Task: estimate the PET-MAD-S 1.6+D3(BJ) (machine-learned potential) result for CaBa3H8 (space group No. 221).
Answer: longitudinal speed of sound in a polycrystal 4.372 km/s, transverse speed of sound in a polycrystal 2.788 km/s and elastic Debye temperature 345.9 K